Computed values

Q: What does PET-MAD-S 1.6 (machine-learned potential) give for CuMgS2 (P3m1)?
A: The bulk modulus is 65 GPa.